PET-OMat-S (machine-learned potential) run on MoV2C [Cmcm, no. 63] finished: modulus of rigidity (Hill average) = 133.3 GPa, Young's modulus (Voigt–Reuss–Hill average) = 344.0 GPa, Poisson's ratio (Voigt–Reuss–Hill average) = 0.290, polycrystalline longitudinal sound velocity = 7.691 km s⁻¹, polycrystalline shear wave velocity = 4.179 km s⁻¹, Debye temperature ΘD from the average sound velocity = 616.5 K
MACE-MPA-0 (machine-learned potential) run on Hf4Co2Cu [R-3m, no. 166] finished: modulus of rigidity (Hill average) = 42.03 GPa, Young's modulus (Voigt–Reuss–Hill average) = 113.1 GPa, elastic stiffness c11 = 171.5 GPa, elastic stiffness c12 = 107.1 GPa, elastic stiffness c13 = 91.70 GPa, elastic stiffness c33 = 175.8 GPa